DFT results

Mo diffusion along the Σ7 (21-30)[0001] symmetric tilt grain boundary in hcp Ru by PBEsol (remark: the same calculation in r2SCAN missed its lab check; may depend on the cell's width) → activation energy including any defect formation (along [0001]) 2.77 eV, activation energy in the easiest direction minus the bulk's -2.79 eV, activation energy in the easiest direction minus the bulk's, plus the segregation energy -3.26 eV
boundary diffusion of Al along the Σ5 (001) TGB in face-centered cubic Rh by PBEsol (remark: the same calculation in r2SCAN missed its lab check) → activation energy including any defect formation (along [310]) 1.89 eV, activation energy including any defect formation (along [-130]) 1.91 eV, activation energy in the easiest direction minus the bulk's -1.92 eV, activation energy in the easiest direction minus the bulk's, plus the segregation energy -2.11 eV